DFT results

YMn8Fe4 (Immm), Cr substituting for Mn (14-fold site), 1 in 16; PBEsol+DMFT; largest lasting moment of a d shell in the paramagnet 1.051 μB; largest instantaneous moment of a d shell 2.302 μB
HfRhPdSn (F-43m, No. 216); PBEsol+DMFT; largest lasting moment of a d shell in the paramagnet 0.058 μB; largest instantaneous moment of a d shell 1.171 μB